- GeS<sub>3</sub>Sc<sub>4</sub>, (100)-oriented film, about 8 Å thick, with Ce for the outermost Sc: DFT (PBEsol) (remark: doubtful) maximum local spin moment 0.281 Bohr magnetons
- O<sub>2</sub>Si (space group P1, no. 1), Cd<sub>Si</sub> (site 2 of 4), 1 in 8: r2SCAN meta-GGA ⟨d<sub>NN</sub>⟩ (dopant site, 4-fold coordination) 2.161 Å, change in average atomic volume -1.866 %
- BaBiHgNa (space group F-43m, no. 216), V<sub>Na</sub><sup>0</sup>, 32-atom cell, from the pure elements: DFT (PBEsol) E<sub>f</sub> 1.68 eV
- LaPd<sub>4</sub>Zn (space group Cmmm, no. 65), V<sub>Zn</sub><sup>0</sup>, 36-atom cell, from the pure elements: optPBE-vdW (remark: doubtful: it includes the strain energy of another functional's geometry) E<sub>f</sub> 1.92 eV